First-principles data

r²SCAN predicts that the (0001) surface of rhombohedral Ni-Ga-Al compound Ni6Ga8Al [R-3, #148] (film thickness 9.7 Å) has an E_surf of 1.6 J/m².